Calculated properties

diamond(111) surface, elsewhere covered by H, reaction NH2* → NH* + H* (decomposition of an adsorbed fragment; the group's H moves to a surface C atom that is two bonds from its site) at two neighbouring top atoms (C-NH2 and bare C), slab area 0.88 nm² per cell; r2SCAN+rVV10 (remark: charges from the smooth valence density); Bader charge of the reacting C atom at the transition state: -0.12 e; Bader charge of the reacting N atom at the transition state: -0.96 e; Bader charge of the reacting H atom at the transition state: 0.20 e
monolayer MoS2, with one top S in 16 missing, etch step CH3F(g) → CH3 (near the surface, with no covalent bond to it) + F (on 2 Mo) (CH3F breaking its C-F bond), 1.40 nm² cell; r2SCAN+rVV10 (remark: charges from the smooth valence density); Bader charge of the reacting C atom at the transition state: 0.00 e; Bader charge of the reacting F atom at the transition state: -0.67 e